1. SnPtS4 (space group P2/m), neutral S vacancy (next to 2 Pt and 1 Sn), under -2.25% of biaxial strain in the (001) plane ({10-10} on the underlying hexagonal axes), 24-atom cell, from the pure elements: PET-MAD-S 1.6+D3(BJ) (machine-learned potential) defect formation energy 2.15 eV
2. Hf6C5 (space group C2/m), neutral H_{i} center, 33-atom cell, C-rich: PBEsol defect formation energy -0.88 eV
3. Ga2NAs (space group P3m1), neutral v_{N} center, 36-atom cell, from the pure elements: PBEsol (remark: doubtful: a label or description may not fit the structure that was computed) defect formation energy 0.19 eV
4. Mg2GeSiN4 (space group P2_1), neutral v_{Mg} center (site 2 of 2), 32-atom cell, from the pure elements: PBE (remark: doubtful: it includes the strain energy of another functional's geometry) defect formation energy 6.23 eV